compound & symmetry & case & theory & remark & result \\
\hline
zinc oxide (ZnO) & - & Co interstitial defect & r²SCAN with HSE06 band edges & a lower state may be missing; less sure for a partly filled d or f shell; a charge may not be stable; an unsure finite-size correction; the host's gap may be too narrow & transition level above valence band (+3/+2) 0.17 eV; transition level below conduction band (+3/+2) 2.38 eV \\
rhombohedral MoS₂ & - & Fe-for-Mo substitution & DD-RSH-CAM & less sure for a partly filled d or f shell; a charge may not be stable; this method missed its lab check & transition level above valence band (-2/-3) 1.21 eV; transition level below conduction band (-2/-3) 0.17 eV \\
added Al atom in a-AlN & - & ensemble mean over amorphous models, lowest-energy site in each & DD-PBE0 on r²SCAN geometries & not checked against measurements; a learned potential made the glass; charge or spin leaves the guest in some cells; an electronic state is unsure & transition level above valence band (+1/0) 3.20 eV \\
β-Si3N4 & P63/m & interstitial Ti, net spin 2 μB at charge 0 and 1 μB at charge -1, in a metastable form at charge -1 & DD-r²SCAN & one charge is never the lowest (negative U) & transition level above valence band (0/-1) 6.30 eV; transition level below conduction band (0/-1) 0.65 eV \\
wurtzite AlN & P63mc & interstitial P & HSE & a lower state may be missing; the host's gap may be too narrow; this method missed its lab check & transition level above valence band (+3/+1) 2.05 eV; transition level below conduction band (+3/+1) 3.55 eV; transition level above valence band (+1/0) 2.59 eV; transition level below conduction band (+1/0) 3.01 eV; transition level above valence band (0/-1) 3.38 eV; transition level below conduction band (0/-1) 2.21 eV \\
indium gallium zinc oxide (InGaZnO₄) & P2/m, no. 10 & F–F complex (F_{O}–Fᵢ), ordered cation distribution, stable (not metastable) configuration for each charge state & HSEsol & not checked against measurements & transition level above valence band (+2/+1) 0.03 eV; pressure coefficient of the transition level's height above the valence band (+2/+1) -17 meV/GPa; pressure coefficient of the transition level's depth below the conduction band (+2/+1) 40 meV/GPa \\
Ge_Sn point defect in suspended monolayer SnO & - & - & r²SCAN+rVV10 + spin-orbit coupling & one charge is never the lowest in HSE06 (negative U); an unsure charge correction; such values missed their lab check & transition level above valence band (+2/+1) 0.20 eV; transition level below conduction band (+2/+1) 3.21 eV; transition level relative to the vacuum level (+2/+1) -5.66 eV \\
baddeleyite-type HfO₂ & - & Ce-for-Hf substitution & DD-RSH-CAM & less sure for a partly filled d or f shell; not checked against measurements & transition level above valence band (0/-1) 4.45 eV; transition level below conduction band (0/-1) 2.34 eV \\
ordered Ge₀.₂₅Si₀.₇₅ & P-4m2, no. 115 & P-for-Ge substitution, ordered alloy & DD-RSH-CAM + a hydrogenic model with r²SCAN's band mass & this method missed its lab check & transition level above valence band (+1/0) 0.87 eV; transition level below conduction band (+1/0) 0.03 eV \\
Si2N2O & Cmc21 & vacancy of Si, net spin 1 μB at charge +1 and 0 μB at charge 0 & HSE & - & transition level above valence band (+1/0) 1.23 eV; transition level below conduction band (+1/0) 5.37 eV \\
CuAu-ordered Ga₀.₅Al₀.₅As & P-4m2, no. 115 & Sb-for-Al substitution, ordered alloy & G0W0@r²SCAN + r²SCAN relaxation energies & not converged with the cell's size; not checked against measurements & transition level above valence band (+2/+1) 0.94 eV; transition level above valence band (+1/0) 1.39 eV \\
Ga_Se in free-standing monolayer 2H-WSe₂ & - & - & r²SCAN+rVV10 + spin-orbit coupling & such values missed their lab check & transition level above valence band (+1/0) 0.11 eV; transition level below conduction band (+1/0) 1.31 eV; transition level relative to the vacuum level (+1/0) -4.98 eV; transition level above valence band (0/-1) 0.70 eV; transition level below conduction band (0/-1) 0.72 eV; transition level relative to the vacuum level (0/-1) -4.39 eV \\
Cr-for-Zr substitution in a freestanding 1T-phase ZrS₂ monolayer & - & - & rev-vdW-DF2 & such values missed their lab check & transition level above valence band (+2/+1) -0.23 eV; transition level below conduction band (+2/+1) 1.37 eV; transition level relative to the vacuum level (+2/+1) -6.83 eV; transition level above valence band (+1/-1) -0.03 eV; transition level below conduction band (+1/-1) 1.17 eV; transition level relative to the vacuum level (+1/-1) -6.63 eV \\
an extra Y atom in amorphous Si4O5N2 & - & mean over cells' lowest sites & r²SCAN+rVV10 on r²SCAN geometries & not checked against measurements; a learned potential made the glass & transition level above valence band (+3/+1) 0.85 eV \\
alpha-quartz SiO₂ & P3₂21, no. 154 & B-for-O substitution & r²SCAN with HSE06 band edges & the host's gap may be too narrow & transition level above valence band (0/-1) 5.33 eV; transition level below conduction band (0/-1) 2.46 eV; transition level above valence band (-1/-2) 6.34 eV; transition level below conduction band (-1/-2) 1.45 eV \\
hexagonal La2O3 & P-3m1 & Rh on La's site & r²SCAN with HSE06 band edges & less sure for a partly filled d or f shell; r2SCAN misplaces the host's 4f levels; the host's gap may be too narrow & transition level above valence band (-2/-4) 4.13 eV; transition level below conduction band (-2/-4) 1.15 eV \\
wurtzite CdS & P6₃mc, no. 186 & Sn-for-S substitution & HSE & a charge may not be stable & transition level above valence band (+2/+1) 1.22 eV; transition level below conduction band (+2/+1) 1.01 eV; transition level above valence band (+1/0) 1.42 eV; transition level below conduction band (+1/0) 0.80 eV \\
tantalum nitride (Ta₃N₅) & Cmcm, no. 63 & Fe-for-Ta substitution, 4c site, 6-fold coordinated by nitrogen, average site–N distance 2.08 Å & DD-RSH-CAM & less sure for a partly filled d or f shell; this method missed its lab check & transition level above valence band (+3/-2) 1.16 eV; transition level below conduction band (+3/-2) 1.14 eV \\
Si & - & substitutional Cl atom & HSE & - & transition level above valence band (+1/0) 0.80 eV; transition level below conduction band (+1/0) 0.34 eV \\
Cu_i in a-SiBCN:H (8% H) & - & ensemble mean over amorphous models, lowest-energy site in each & r²SCAN & not checked against measurements; the glass is a bond-switching model; the guest binds to a flaw of the glass in some cells; a charge between them is left out, as it didn't stay on the guest & transition level above valence band (+1/-1) 0.93 eV \\
B-Ta₂O₅ & - & N interstitial defect & DD-RSH-CAM & a lower state may be missing; this method missed its lab check & transition level above valence band (0/-1) 3.79 eV; transition level below conduction band (0/-1) 1.87 eV; transition level above valence band (-1/-3) 4.57 eV; transition level below conduction band (-1/-3) 1.08 eV \\
SH_N defect in free-standing single-layer h-BN & - & - & rev-vdW-DF2 & such values missed their lab check & transition level above valence band (+1/0) -0.52 eV; transition level relative to the vacuum level (+1/0) -6.49 eV; transition level above valence band (0/-1) 5.01 eV; transition level relative to the vacuum level (0/-1) -0.97 eV \\
Au on Pt's site beside a vacancy of Se in free-standing monolayer 1T-PtSe2 & - & - & HSE & an unsure charge correction; such values missed their lab check & transition level above valence band (+2/+1) -0.50 eV; transition level below conduction band (+2/+1) 2.48 eV; transition level relative to the vacuum level (+2/+1) -6.63 eV \\
alpha-Al₂O₃ & - & Pd-for-Al substitution, net spin moment: 1 μB for charge -2, 0 μB for charge -3 & HSE & - & transition level above valence band (-2/-3) 6.62 eV; transition level below conduction band (-2/-3) 1.49 eV \\
added Cu atom in a-MgSiO₃ & - & ensemble mean over amorphous models, lowest-energy site in each & PBEsol on r²SCAN geometries & not checked against measurements; a learned potential made the glass & transition level above valence band (+1/-1) 3.06 eV \\
an extra Ru atom in hydrogenated amorphous silicon, with 10% H & - & mean over cells' lowest sites & PBEsol on r²SCAN geometries & not checked against measurements; a learned potential made the glass; an electronic state is unsure; charge or spin leaves the guest in some cells & transition level above valence band (+1/0) 0.03 eV \\
added Cu atom in a-LaAlO₃ & - & ensemble mean over amorphous models, lowest-energy site in each & DD-PBE0 on r²SCAN geometries & not checked against measurements; a learned potential made the glass & transition level above valence band (+2/+1) 2.63 eV; transition level above valence band (+1/-1) 4.63 eV \\
N_O defect in a-In-Ga-Zn-O with a cation ratio of In:Ga:Zn = 5:1:6 & - & first coordination shell of the O site before defect formation: Zn 1.99 Å, In 2.05 Å, Zn 2.12 Å, In 2.31 Å & r²SCAN & a learned potential made the glass; not checked against measurements, and a related check on crystals missed; one site in one model; in a larger cell the conduction band may take its electrons & transition level above valence band (+1/-1) 0.72 eV \\
La dissolved interstitially in a-Si:H with 10% H & - & ensemble mean over amorphous models, lowest-energy site in each & DD-PBE0 on r²SCAN geometries & not checked against measurements; a learned potential made the glass & transition level above valence band (+3/+1) 0.21 eV \\
Ni_Se in free-standing monolayer 2H-MoSe₂ & - & - & rev-vdW-DF2 & such values missed their lab check & transition level above valence band (0/-1) 1.45 eV; transition level below conduction band (0/-1) 0.04 eV; transition level relative to the vacuum level (0/-1) -4.08 eV; transition level above valence band (-1/-2) 2.28 eV; transition level below conduction band (-1/-2) -0.79 eV; transition level relative to the vacuum level (-1/-2) -3.25 eV \\
4H-SiC & P63mc & Ti on Si's site next to a vacancy of C, on the hexagonal site of C and the quasi-cubic site of Si, net spin 0 μB at charge +2 and 1 μB at charge +1 & HISS & this method missed its lab check & transition level above valence band (+2/+1) 1.14 eV; transition level below conduction band (+2/+1) 2.55 eV \\
alpha-Ga₂O₃ & - & Mn-for-Ga substitution & DD-RSH-CAM & less sure for a partly filled d or f shell; the carriers may be the host's own; a charge may not be stable; the host's gap may be too wide; this method missed its lab check & transition level above valence band (+4/+3) 0.57 eV; transition level below conduction band (+4/+3) 5.34 eV \\